Compound, Symmetry, Functional, Result, measured
S4SiZr, R-3m, r2SCAN, density 3.855 g/cm³; mean distance to the nearest neighbour 2.450 Å; lattice constant a 4.587 Å; lattice constant c 17.55 Å; mean distance from the Si site to its 8 nearest neighbours 2.550 Å, -
Fe2HfO6Pb, R3, PBE, density 8.031 g/cm³; mean distance to the nearest neighbour 2.023 Å; lattice constant a 5.441 Å; lattice constant c 14.36 Å; mean distance from the Hf site to its 6 nearest neighbours 2.109 Å, -
InTe, P-6m2, PBE+D3(BJ), density 5.720 g/cm³; mean distance to the nearest neighbour 2.825 Å; lattice constant a 4.323 Å; lattice constant c 17.39 Å; mean distance from the Te site to its 3 nearest neighbours 2.861 Å, "InTe (tetragonal, I4/mcm): density = 6.29 g/cm³"
AsLi2PSr2, Pmm2, PBE, density 3.469 g/cm³; mean distance to the nearest neighbour 2.752 Å; lattice constant a 4.307 Å; lattice constant b 4.351 Å; lattice constant c 7.534 Å; mean distance from the Sr site to its 12 nearest neighbours 3.309 Å, -